We ran r2SCAN on an H atom (of a hydroxyl; nearest O at 0.974 and 1.95 Å; its O has Zn at 2.06 Å (which has 5 O), Zn at 2.08 Å (4 O), Ga at 2.09 Å (5 O)) at interstitial H (charge -1; as a hydroxyl; nearest metals Zn at 2.5 Å, Ga at 2.6 Å, Ga at 2.6 Å, Zn at 2.7 Å and Zn at 2.9 Å) in gallium zinc oxide (amorphous, 1 Ga per 1 Zn) (remark: such values missed their lab check, which had only other elements; a learned potential made the glass; metals trap two of the electrons) and found that its ²H quadrupolar coupling constant (C_Q) is 0.267 MHz and its EFG asymmetry parameter η is 0.06.
When a surface Ta atom (bonded to 5 N, and to 2 C of the adsorbate; 0.6 Å below the adsorbate-free surface's top heavy atom) beside intact adsorbed thiophene on bare cubic TaN(100), distorted (coverage 0.65 per nm²) is calculated with RPBE ΔSCF on r2SCAN+rVV10 geometries (remark: its lab check passed, but had no case like this; the thin slab distorts; the surface is metastable, as it has a lower form; the slab is probably too thin, so it may be 0.4 eV off), the Ta 4f7/2 relative binding energy (substrate line set to zero) is -0.12 eV.
When a surface Hf atom (bonded to 4 O and 2 F, and to F of the adsorbate; 1.1 Å below the adsorbate-free surface's top heavy atom; one of 2 alike) beside reacted SiF4 (split into F3Si (on Hf and O) and F (on Hf)) on F-terminated monoclinic HfO$_2$(001) (7.6 bridging F/nm²) (coverage 0.95 per nm²) is calculated with HSE06 ΔSCF on r2SCAN+rVV10 geometries (remark: its lab check passed, but had no case like this; one of several forms of this termination; the surface is metastable, as it has a lower form; its calibration, in a metal, may not carry over; other products may be lower; less sure for a transition metal in a compound), the Hf 4f7/2 BE (vs. E$_{vac}$ of the adsorbate-free surface, one-point calibration to experiment) is 22.86 eV.
We ran HISS on C on O's site near the interface of amorphous SiO2 on amorphous InGaZnO4 (2.5 Å into the amorphous InGaZnO4 from interface 2) (remark: one site in one model; the glass itself may hold the carrier; includes a wider rearrangement of the stack; an unsure charge correction; its depth differs with its charge; the same calculation in HSE06 missed its lab check) and found that its trap energy E$_T$ − E$_V$ for the +4/-2 transition, with respect to the a-InGaZnO$_4$ valence band is 3.17 eV.
When interstitial H near the β-Ga$_2$O$_3$($\bar{2}$01)/a-Al$_2$O$_3$ interface (4.3 Å into the β-Ga2O3 from interface 1, bonded to 1 O at charge +1, bonded to 2 Ga at charge -1, Fermi level at the VBM of β-Ga2O3, against H2 molecules) is calculated with HISS (remark: one site in one model; not checked against measurements), the E$_f$ (q = +1) is -3.73 eV and the E$_f$ (q = -1) is 6.47 eV.
We ran PBEsol ΔSCF on r2SCAN+rVV10 geometries on a surface Al atom (bonded to 3 O, and to O of the adsorbate; 0.5 Å above the adsorbate-free surface's top heavy atom) beside intact adsorbed HCHO on bare α-Al2O3(0001) (coverage 0.73 per nm²) (remark: its calibration, in a metal, may not carry over) and found that its Al 2p3/2 BE (vs. E$_{vac}$ of the adsorbate-free surface, one-point calibration to experiment) is 78.39 eV.
When the reaction SnH3* + F* + H2(g) → SnH4* + HF(g) at a top Sn atom (originally bonded to 5 O and 1 F) on fluorinated rutile SnO$_2$(110) surface with F coverage of 9.3 nm⁻² (1.29 nm² cell) is calculated with r2SCAN+rVV10 (remark: not checked against measurements; a state may be metastable; sensitive to the slab's thickness; the last uptake includes an O atom's return to its site), the ΔE$_{uptake}$ of the ligand is 1.14 eV.
When a surface Ti atom (bonded to H and 9 Ti, and to Si of the adsorbate; 0.1 Å above the adsorbate-free surface's top heavy atom) beside the adsorbed product of the step SiH4 → SiH3* + H* on bare (0001)-oriented titanium surface (coverage 0.84 per nm²) is calculated with RPBE ΔSCF on r2SCAN+rVV10 geometries (remark: its lab check passed, but had no case like this; the product may have lower forms), the E$_B$(Ti 2p3/2) (E$_F$ = 0, calibrated to one experimental line) is 453.62 eV and the Ti 2p3/2 relative binding energy (substrate line set to zero) is -0.12 eV.